Calculated properties

At the rev-vdW-DF2 level, a sheet of GeSb2Te4 (remark: doubtful) shows a CBM depth below vacuum of 4.38 eV.

At the rev-vdW-DF2 level, a sheet of SrPbPI (two layers, turned 180°, Pb over P) (remark: doubtful) shows a WF of 6.20 eV.

At the LDA level, a 2D form of InSbSeTe2 (180°-twisted bilayer, Te-on-Se stacking) (remark: doubtful) shows an ionization potential of 5.53 eV.

According to PBEsol, HfTi2SiS8 [Pmma, orthorhombic] (periodic 2/2 multilayer) has a heat of formation of -1.08 eV per atom.

According to PBE, hcp Co has a total magnetic moment per atom of 1.63 μ_B/atom. When Co (P63/mmc) is measured, the saturation moment per atom is 1.7 μB (hcp).

At the PBE+D3(BJ) level, a 2D form of TaS2 (bilayer, 0° twist, S atop Ta) shows a lattice parameter a of 3.305 angstrom, a nearest-neighbor distance averaged over all atoms of 2.469 angstrom, a thickness between the outermost atoms of 9.119 angstrom and a distance between the centres of the two layers of 5.980 angstrom.

At the WC level, a sheet of MoS2 shows an ionization potential of 5.99 eV.

According to revPBE, Re2WNbP4 [Pmm2, orthorhombic] (periodic 1/1 multilayer) has a DOS within ~0.4 eV of EF of 0.487 states/eV per atom.

At the PBEsol level, Al4NiRhRuCu [Pm, monoclinic] (periodic 2/2 multilayer) shows a mean atomic volume of 12.8 Å³/atom.

According to GFN1-xTB (tight binding), ordered W0.5Mo0.5SeS [P3m1, trigonal] (periodic 4/4 multilayer) has a CBM effective mass of 0.82 m_e.

At the optB86b-vdW level, Ag3Al3Li2 [Pmmm, orthorhombic] (periodic 1/1 multilayer) (remark: doubtful: it includes the strain energy of another functional's geometry) shows a heat of formation of -0.17 eV per atom.

At the PET-OMat-S (machine-learned potential) level, CdSnSeS [R-3m, rhombohedral] (periodic 2/2 multilayer) shows an elastic stiffness coefficient c44 of 23.69 GPa.

At the PBE level, SnZrSrBaO6 [P4/mmm, tetragonal] (periodic 2/2 multilayer) shows a CBM effective mass of 0.33 m_e.

At the PET-OMAD-S (machine-learned potential) level, SnIn3Cu2Au2 [Pmm2, orthorhombic] shows a heat of formation of -0.09 eV per atom.

At the MACE-MPA-0 (machine-learned potential) level, Pt2GeSi [Pmc21] shows a mean atomic volume of 16.0 Å³/atom.

At the HSE06 level, a 2D form of ZrS2 (bilayer, parallel stacking, S above subsurface S) shows a calculated Eg (direct) of 2.529 eV.